{"formula": "tetragonal Ti₂Cu₃ intermetallic", "sg": "I4/mmm, #139", "case": "+1% biaxial strain in the (001) plane, other dimensions held", "xc": "r²SCAN", "density of states within about 0.2 eV of the Fermi level [states/eV per atom]": 0.547, "spin polarisation near the Fermi level [%]": -16.64, "largest spin moment on one atom [μB]": 0.524}
{"formula": "monoclinic Cu₂Te₂Se", "sg": "C2/m, #12", "xc": "WC", "density of states within about 0.2 eV of the Fermi level [states/eV per atom]": 0.543}
{"formula": "tetragonal TiPd₆Bi intermetallic", "sg": "P4/mmm, #123", "xc": "BEEF-vdW", "density of states within about 0.2 eV of the Fermi level [states/eV per atom]": 0.570}
{"formula": "Rh4Zn3As", "sg": "I4/mmm", "xc": "r2SCAN+SOC", "density of states within about 0.2 eV of the Fermi level [states/eV per atom]": 0.240}